DFT results

O2Si, film, in (001) orientation,, approximately 9 Å thick, with Te on the outermost O sites; PBE+D3; IP 5.56 eV
K4ZnP2 (R-3m), (11-20) surface, 11.2 Å film; GGA-PBE; IP 2.09 eV
GaInSeTe (R3m), two-dimensional structure, 2 monolayers; PBE+D3(BJ) (remark: doubtful); IP 4.79 eV
MgSbSe3, two-dimensional structure; GGA-PBE; IP 6.01 eV
chalcopyrite As2MgSi, (110) facet, film thickness 4.2 Å; r2SCAN meta-GGA; IP 5.64 eV
F4MgNi (Cmmm), (100) facet, film thickness 6.6 Å; GGA-PBEsol; IP 7.87 eV
CuPt-ordered AlAs2Ga (R3m), (11-20) facet, film thickness 8.0 Å; GGA-PBEsol; IP 5.20 eV
cubic BAs (F-43m), (110) surface, 21.9 Å film; HSE06@PBE; IP 5.38 eV